r2SCAN+rVV10 run on Rb4Ag2BiSb (space group No. 38) finished: electrons per atom (filled shells, Bi 6p) = 4.5, band centre from the valence band top (filled shells, Bi 6p) = -0.75 eV, electrons per atom (filled shells, Sb 5s) = 1.7, band centre from the valence band top (filled shells, Sb 5s) = -8.11 eV, electrons per atom (filled shells, Sb 5p) = 4.5, band centre from the valence band top (filled shells, Sb 5p) = -0.83 eV
DFT-r2SCAN run on Sr2LaPt4Sn3 (space group P-4m2) finished: states at the Fermi level per eV per atom of its element (Sr 4d) = 0.39, states at the Fermi level per eV per atom of its element (La 5d) = 0.64, states at the Fermi level per eV per atom of its element (La 4f) = 0.057, states at the Fermi level per eV per atom of its element (Pt 5d) = 0.21, states at the Fermi level per eV per atom of its element (Sn 5s) = 0.042, states at the Fermi level per eV per atom of its element (Sn 5p) = 0.45